Simulation summary

compound & case & functional & remark & result \\
\hline
the reaction Hf(N(CH3)2)(NH)* → Hf(N(CH3)2)N* + H* on Hf/N-terminated HfN(100) & - & RPBE//rev-vdW-DF2 & the program warned about an electronic state; the barrier may be too low, as DFT didn't follow the whole path & reaction barrier measured from the adsorbed reactant 1.23 eV \\
reaction SiN* → N* + Si* on Ru/Si-terminated CsCl-type RuSi(110) & - & rev-vdW-DF2 & this method missed its lab check; the saddle has no imaginary mode on a rigid slab & reaction barrier measured from the adsorbed reactant 1.21 eV \\
CH₃CH* ⟶ CH₂CH* + H* at the Si-terminated (011) facet of IrSi (lattice constants b < a < c) & - & rev-vdW-DF2 & this method missed its lab check & reaction barrier measured from the adsorbed reactant 1.07 eV \\
PH* dissociation to H* and P* on the Al-terminated θ-CuAl₂(001) surface & - & optB88-vdW//rev-vdW-DF2 & the same calculation in rev-vdW-DF2 missed its lab check & reaction barrier measured from the adsorbed reactant 0.33 eV \\
CHC(ads) → CH(ads) + C(ads) on Al-terminated Al₃Ti(110) & - & rev-vdW-DF2 & this method missed its lab check; the saddle has no imaginary mode on a rigid slab & reaction barrier measured from the adsorbed reactant 0.87 eV \\
the reaction BHF* → BH* + F* on Ir(211) & - & rev-vdW-DF2 & this method missed its lab check & reaction barrier measured from the adsorbed reactant 0.87 eV \\
reaction Ir(EtCp)(cod)* → Ir(EtCp)* + cod* on Al/Ir-terminated IrAl(110) & cod: 1,5-cyclooctadiene & r²SCAN+rVV10//rev-vdW-DF2 & the same calculation in rev-vdW-DF2 missed its lab check; the path may rise further; only an estimate, as no saddle converged & reaction barrier measured from the adsorbed reactant 1.06 eV; transition-state energy referenced to the vapor-phase reactant -0.09 eV \\
surface reaction SiHCl₃_ads → SiCl₃_ads + H_ads on single-crystal Mo(111) & - & rev-vdW-DF2 & this method missed its lab check; it probably has a faster way to split; the saddle is mainly another motion than the bond's breaking; further bonds break past the saddle & reaction barrier measured from the adsorbed reactant 0.01 eV; transition-state energy referenced to the vapor-phase reactant -0.70 eV \\
the reaction B2* → 2 B* on Rh(211) & - & RPBE//rev-vdW-DF2 & - & reaction barrier measured from the adsorbed reactant 0.35 eV \\
surface reaction HCOO_ads → CO₂_ads + H_ads on single-crystal Ru(0001) & - & rev-vdW-DF2 & this method missed its lab check & reaction barrier measured from the adsorbed reactant 0.72 eV \\
the reaction AlHBr* → AlBr* + H* on W(110) & - & RPBE//rev-vdW-DF2 & - & reaction barrier measured from the adsorbed reactant 0.68 eV \\
reaction Ti(CH3CH(CH3)O)(NH)* → Ti(CH3CH(CH3)OH)N* on N/Ti-terminated TiN(100) & - & optB88-vdW//rev-vdW-DF2 & the same calculation in rev-vdW-DF2 missed its lab check & reaction barrier measured from the adsorbed reactant 2.35 eV \\